Compound & Case & Method & Remark & Zinc-67 quadrupolar coupling C_Q [MHz] & ηQ \\
\hline
amorphous InGaZnO4 & Zn atom (bonded to 4 O; to 5 O without the defect; 2.16 Å from the defect) at an O vacancy (charge +2; the missing O was bonded to 1 Ga and 2 Zn; nearest metals Zn at 2.2 Å, Ga at 2.5 Å, Zn at 2.8 Å, Ga at 3.1 Å and Ga at 3.5 Å) & r2SCAN & such values missed their lab check; a learned potential made the glass & 14.7 & 0.62 \\